With r2SCAN+rVV10, we obtain for BaPbCaWO6 (space group I-4) (remark: doubtful: the cell and its end members may not have kept one structure) an energy of mixing from Ba2CaWO6 and Pb2CaWO6 in the I4/m structure of 2.442 meV/atom.